Simulation summary

Formula & Symmetry & System & Method & Remark & Result \\
\hline
film of KBr(100) on Bi12GeO20(100) & - & - & r²SCAN+rVV10 & - & ideal work of separation (W_sep) 0.434 J/m²; shortest distance across the interface 2.57 angstrom; interface dipole barrier -0.0961 eV \\
(113)-oriented Hf3P surface & Cmcm, No. 63 & - & r2SCAN & - & specific surface energy 2.13 J/m² \\
SiGe (Ge fraction 0.96875)–SiGe (Ge fraction 0.625) heterointerface on Si0.25Ge0.75(001) & - & - & HSE06+SOC & - & conduction-band offset (Si0.375Ge0.625 minus Si0.03125Ge0.96875) -0.176 eV; valence-band offset (Si0.03125Ge0.96875 minus Si0.375Ge0.625) 0.305 eV; calculated band gap of Si0.03125Ge0.96875 0.739 eV; calculated band gap of Si0.375Ge0.625 0.869 eV \\
film of MgO(100) on Sr3BiN(110) & - & - & r²SCAN+rVV10 & - & ideal work of separation (W_sep) 0.436 J/m²; shortest distance across the interface 2.58 angstrom; interface dipole barrier -0.164 eV \\
CsF(100)/BaZnO2(10-12), fit 2 & - & - & r²SCAN+rVV10 with HSE06 band edges & - & valence-band offset (CsF minus BaZnO2) -2.47 eV; conduction-band offset (CsF minus BaZnO2) 0.900 eV \\
W(110) on ZrO2(−111) (baddeleyite structure) & - & - & r²SCAN+rVV10 & - & metal–substrate distance 1.54 angstrom \\
SnInNi3 & R-3m, No. 166 & partner: GaN(10-10) & r²SCAN+rVV10 & - & W_adh with GaN(10−10) (DFT, r²SCAN+rVV10) 2.00 J/m² \\
SnS2(0001)/hexagonal BN(0001) & - & - & r²SCAN+rVV10 with HSE06 band edges & - & valence-band offset (SnS2 minus BN) -0.601 eV; conduction-band offset (SnS2 minus BN) -3.83 eV \\
film of Mo2N(101) on CdF2(111) & - & - & r²SCAN+rVV10 & this method failed a lab check: work of separation & ideal work of separation (W_sep) 1.73 J/m² \\
film of RbBr(100) on MgTe2(100) & - & - & r²SCAN+rVV10 & - & ideal work of separation (W_sep) 0.231 J/m²; shortest distance across the interface 3.60 angstrom; interface dipole barrier -0.796 eV \\
I-42d CuBS2(101) on I-42m NiSi3P4(100) & - & - & r²SCAN+rVV10 & - & shortest distance across the interface 2.15 angstrom; interface dipole barrier -0.455 eV \\
VGe2/Si(111) interface & - & - & r²SCAN with HSE06 band edges & - & n-type Schottky barrier height 0.496 eV; p-type Schottky barrier height 0.623 eV \\